CsPSSe2 in Immm by PBEsol+D3(BJ) (remark: doubtful: it relaxed to a cell whose proportions differ from the given one's by over 8%) → E_f -0.6 eV atom⁻¹
Ga2Al3P4As in Imm2 by evGW0@r2SCAN → calculated smallest direct gap 2.321 eV
Hf2GaC in R-3m by r2SCAN → intrinsic resistivity at 300 K 18 μΩ-cm
CsMgAuSeS in C2/m by r2SCAN → volume per atom 29 A^3/atom
normal spinel magnesium aluminium oxide, biaxially strained by -2.4% in the (111) plane, cell otherwise fixed by HSE06 → calculated smallest direct gap 7.651 eV
NbCo2Cu in P4/mmm by PBEsol → N(E) within ~0.2 eV of EF 0.209 states/eV per atom, mean Fermi speed 4.018 10⁵ m/s, polycrystalline shear modulus in the Voigt-Reuss-Hill approximation 111.1 GPa, VRH Young's modulus 287.8 GPa, elastic stiffness constant C11 345.9 GPa, elastic stiffness constant C12 158.1 GPa
B2PAs in Pmc21 by r2SCAN → lowest zone-center optical phonon frequency (negative if imaginary) 145.9 cm⁻¹
Ba2CuAgC in P4/mmm by r2SCAN → E_f 0.1 eV atom⁻¹